orthorhombic CrCmS₃ (space group Pnma, No. 62) was studied in r²SCAN, where its largest spin moment within a sphere equals 6.75 μB and its best other order less best altermagnet equals -0.9 meV per magnetic atom.

triclinic TaK₂I₂Br₄ (space group P1̄, No. 2) was studied in r2SCAN+rVV10, where its energy of formation equals -1.32 eV per atom.